Calculated properties

HISS predicts that a Si DB (Si_3 back-bonded) near SiO2/Si0.75Ge0.25(001), with Si0.75Ge0.25 strained to Si (0.8 Å into the Si0.75Ge0.25 from interface 2, total charge +1, reaction: Si-H + H on an anion → bare Si + H2) (remark: one path at one site in one model; the H2 is bound to the site; the same calculation in HSE06 missed its lab check) has an activated-complex energy relative to an isolated uncharged dangling bond, H2 in vacuum and a hole at the Si0.75Ge0.25 valence-band top of 0.52 eV and an energy of the final configuration relative to an isolated uncharged dangling bond, H2 in vacuum and a hole at the valence-band maximum of Si0.75Ge0.25 of 0.20 eV.